First-principles data

Within r²SCAN, Y$_{3}$Zr$_{2}$N$_{4}$ (space group #164) is found to have a lattice constant a of 3.357 Å, a lattice constant c of 14.04 Å, a density of 6.120 g/cm³ and a mean distance to the nearest neighbour of 2.342 Å.
NbAu$_{4}$ (space group #87) (under uniaxial strain of -2.4% in the [001] direction) was studied in vdW-DF-cx, where its density of states within about 0.2 eV of the Fermi level equals 1.014 states/eV per atom, its energy relative to the unstrained cell equals 2.469 meV/atom and its uniaxial stress, positive in tension equals -1.212 GPa.
ordered Mg$_{0.5}$Zn$_{0.5}$La$_{2}$N$_{2}$ (space group #65) was studied in HSE06 (remark: doubtful: the cell and its end members may not have kept one structure), where its energy of mixing from MgLa2N2 and ZnLa2N2 in the I4/mmm structure equals 7.679 meV/atom.
Within r²SCAN, TiNb5 (space group Cmmm) (at 5 GPa) is found to have a volume of 17.3 Å³ per atom.